Computed values

compound  symmetry  system  method  result
Pd2AgSn2  P-3m1  Sb substituting for Sn, 1 in 12  r²SCAN  lattice constant a 4.573 Å; lattice constant c 5.469 Å; mean distance from the doped site to its 5 nearest neighbours 2.734 Å; change in volume per atom 0.130 %
triclinic bismuth tantalate  -  potassium at the bismuth position (K_{Bi}) (site 2 of 2), 1 of 4 replaced  r²SCAN  substitution energy 1.70 eV